First-principles data

Task: estimate the PBEsol result for MgZnS2 (P-4m2) (+1.5% biaxial strain in the (001) plane).
Answer: static dielectric constant κ 8.0

Q: What does r2SCAN give for MgLiCuGeSTe3 (P1)?
A: The formation enthalpy is -0.63 eV per atom.

Task: estimate the HSE06+D3(BJ) result for orthorhombic Zn5MgO6 (C222, no. 21).
Answer: calculated Eg 2.80 eV

Task: estimate the PBEsol result for rhombohedral Ni2Pd3CoFe2 (R3m, no. 160).
Answer: calculated Eg 0.00 eV

When unstrained Cu2Al3 (τ3, P-3m1) is measured, a = 4.106, c = 5.094 Å.
Task: estimate the r2SCAN result for Cu2Al3 (P-3m1) (-0.8% biaxial strain in the (10-10) plane).
Answer: lattice constant c 4.950 Å, density 4.808 g cm⁻³, avg. NN distance rNN 2.440 Å, minimum distance from Cu to its nearest neighbors 2.427 Å, first-shell Cu bond distance (max.) 2.881 Å and strain perpendicular to the (10-10) plane 0.591 %

Q: What does PET-OMAD-S (machine-learned potential) give for Ca5PdCu4 (P4/mmm)?
A: The bulk modulus is 45 GPa.

Task: estimate the SevenNet-l3i5 (machine-learned potential) result for hexagonal Ag3Au2Y3 (P-62m, no. 189) (remark: without LO-TO splitting).
Answer: ω_max(Γ) 180 cm⁻¹

Q: What does AM05 give for tetragonal AuCuK2I6 (I4/mmm, no. 139) (remark: doubtful: the result may have an error that comes from the set-up or the analysis)?
A: The reflectance R at λ = 589 nm is 12.72 %.